Computed values

Crystal & Symmetry & Functional & RMS atomic displacement (Y, a axis, 298 K) [Å] & r.m.s. amplitude of vibration of yttrium parallel to the b axis at 298 K [Å] & Y c-axis RMS displacement at 298 K [Å] & RMS atomic displacement (Te, a axis, 298 K) [Å] & r.m.s. amplitude of vibration of tellurium parallel to the b axis at 298 K [Å] & Te c-axis RMS displacement at 298 K [Å] \\
\hline
CaYAgTe$_3$ & Pnma, no. 62 & r²SCAN+rVV10 & 0.105 & 0.094 & 0.105 & 0.104 & 0.100 & 0.110 \\